| Compound | System | Functional | Remark | ⁷¹Ga quadrupolar coupling constant C_Q [MHz] |
|---|---|---|---|---|
| non-crystalline InGaZnO4 | Ga atom (bonded to 4 O; 2.55 Å from the defect) at an O vacancy holding two H (charge 0; as one H on metal and a hydroxyl; the missing O was bonded to 3 In; nearest metals In at 2.0 Å, In at 2.1 Å, In at 2.3 Å, Zn at 3.0 Å and Zn at 3.2 Å) | LAK on r²SCAN geometries | such values missed their lab check; a learned potential made the glass; it may ionize in a larger cell; includes a lasting rearrangement of the glass | 21.4 |